Calculated properties

BaSrCuO₃ (010) (Imm2, orthorhombic), 6.0 Å thick film by PBEsol → surface energy 0.97 J/m2
ordered Hf₀.₂₅Zr₀.₂₅Ti₀.₅O₂ (P2, monoclinic), neutral zirconium antisite on the titanium site (site 2 of 2), 24-atom supercell, referenced to the pure elements by WC (remark: doubtful: it includes the strain energy of another functional's geometry) → defect formation energy -0.99 eV
ordered In₀.₂₅Ga₀.₂₅Al₀.₅P (010) (Cm, monoclinic), 5.9 Å thick film by PBE → electron affinity 4.97 eV
NaAu (Pm3̄m, cubic) by PBE → density of states within about 0.4 eV of the Fermi level 0.186 states/eV per atom, energy of mixing from Au and Na in the Im-3m structure -269.7 meV/atom
PbGe (110) (F4̄3m, cubic), 6.8 Å thick film by PBEsol → density of states within about 0.2 eV of the Fermi level 0.431 states/eV per atom
B1 CdS (001), 8.1 Å thick film by PBE (remark: doubtful: it includes the strain energy of another functional's geometry) → surface energy 0.21 J/m2
LaSi₂NbO₈ (100) (I4̄m2, tetragonal), 10.4 Å thick film by PBE0@PBE → ionization energy 8.50 eV
Zr3CN (R3c) by r2SCAN → density of states within about 0.4 eV of the Fermi level 0.586 states/eV per atom